Computed values

Q: What does MS-B86bl give for orthorhombic perovskite ZnGeO3?
A: The calculated lowest direct bandgap is 2.349 eV.

Task: estimate the HSE result for the ordered Ba0.5Ca0.5Au(110) surface [Fm-3m, cubic] (slab thickness = 5.3 Å).
Answer: calculated electronic band gap 0.00 eV